Calculated properties

## bare RuAl(110), As atom (bonded to 3 H, and to Ru of the surface) of intact adsorbed AsH3, coverage 1.00 per nm²
RPBE ΔSCF on r²SCAN+rVV10 geometries results
remark: not checked against measurements; at best metastable, as a reacted form is lower
arsenic 3d5/2 core-electron binding energy shift (ΔCEBE) from As bonded to 3 H in gaseous AsH3, after addition of the work function of the surface without adsorbate: -1.93 eV

## clean, distorted cubic TaN(100) surface, As atom (in AsH2; bonded to 2 H, and to 2 Ta of the surface) of reacted AsH3 (split into AsH2 (on Ta) and H (on Ta)), coverage 0.65 per nm²
r²SCAN ΔSCF on r²SCAN+rVV10 geometries results
remark: not checked against measurements; the thin slab distorts; the surface is metastable, as it has a lower form; the slab is probably too thin, so it may be 0.4 eV off; other products may be lower
arsenic 3d5/2 core-electron binding energy shift (ΔCEBE) from As bonded to 3 H in gaseous AsH3, after addition of the work function of the surface without adsorbate: -3.82 eV
As 3d5/2 binding-energy shift excluding final-state relaxation, with the pre-adsorption surface work function added (reference: As bonded to 3 H in gas-phase AsH3): -0.53 eV
core-hole screening part of ΔEB(As 3d5/2) relative to As coordinated by 3 H in AsH3(g), with the adsorbate-free work function Φ added: -3.29 eV

## clean (110) surface of GaAs, surface As atom (bonded to 3 Ga, and to Si of the adsorbate; 0.4 Å below the adsorbate-free surface's top heavy atom) beside reacted SiH2Cl2 (split into ClH2Si (on As) and Cl (on Ga)), coverage 0.74 per nm²
PBEsol ΔSCF on r²SCAN+rVV10 geometries results
remark: its lab check passed, but had no case like this; other products may be lower
arsenic 3d5/2 core-electron binding energy shift (ΔCEBE) from the same level in the substrate: 0.47 eV

## gaseous tris(dimethylamino)arsine (As(NMe2)3), As atom (bonded to 3 N), isolated molecule
PBEsol ΔSCF on r²SCAN+rVV10 geometries results
remark: its lab check passed, but lacked some of these elements
As 3d5/2 CLS relative to As coordinated to 3 H in an isolated AsH3 molecule: -0.89 eV

## clean Cu(111), As atom (bonded to 3 H, and to Cu of the surface) of intact adsorbed AsH3, coverage 1.14 per nm²
PBEsol ΔSCF on r²SCAN+rVV10 geometries results
remark: not checked against measurements
arsenic 3d5/2 core-electron binding energy shift (ΔCEBE) from As bonded to 3 H in gaseous AsH3, after addition of the work function of the surface without adsorbate: -1.40 eV

## clean W(110), As atom (bonded to 4 W of the surface) of reacted AsH3 (split into As (on W) and 3 × H (on W)), coverage 0.88 per nm²
r²SCAN ΔSCF on r²SCAN+rVV10 geometries results
remark: not checked against measurements; other products may be lower
arsenic 3d5/2 core-electron binding energy shift (ΔCEBE) from As bonded to 3 H in gaseous AsH3, after addition of the work function of the surface without adsorbate: -3.84 eV
As 3d5/2 binding-energy shift excluding final-state relaxation, with the pre-adsorption surface work function added (reference: As bonded to 3 H in gas-phase AsH3): 0.32 eV
core-hole screening part of ΔEB(As 3d5/2) relative to As coordinated by 3 H in AsH3(g), with the adsorbate-free work function Φ added: -4.16 eV

## amorphous HfO2 with 6.7 OH per nm², As atom (bonded to 3 H, and to Hf of the surface) of intact adsorbed AsH3, coverage 0.84 per nm²
PBEsol ΔSCF on r²SCAN+rVV10 geometries results
remark: not checked against measurements; one small patch, and a learned potential made the glass
As 3d5/2 CLS relative to As coordinated to 3 H in an isolated AsH3 molecule: -1.29 eV

## clean Ir(111), As atom (bonded to 3 H, and to Ir of the surface) of intact adsorbed AsH3, coverage 0.98 per nm²
PBEsol ΔSCF on r²SCAN+rVV10 geometries results
remark: not checked against measurements; at best metastable, as a reacted form is lower
arsenic 3d5/2 core-electron binding energy shift (ΔCEBE) from As bonded to 3 H in gaseous AsH3, after addition of the work function of the surface without adsorbate: -0.76 eV